First-principles data

1. Ru (#194), ordered alloy with In substituting for 1 of 16 Ru atoms, cell formula Ru15In, SG P-6m2, charge 0, tensile axis [0001], other σ_ij = 0: r²SCAN (remark: run without spin, though a magnetic state lies lower at the highest stress) volume change at 15% tensile strain 8.6 %, volume change at 17.5% tensile strain 10.0 %
2. non-crystalline Ga-Zn oxide of metal composition Ga:Zn = 1:5, Zn atom (bonded to 4 O; 3.26 Å from the defect) at an O vacancy (charge 0; the missing O was bonded to 4 Zn; nearest metals Zn at 1.6 Å, Zn at 1.7 Å, Zn at 1.7 Å, Zn at 2.0 Å and Zn at 3.1 Å): r²SCAN (remark: such values missed their lab check; a learned potential made the glass) ⁶⁷Zn NMR quadrupolar coupling parameter C_Q 28.4 MHz, EFG asymmetry parameter η 0.61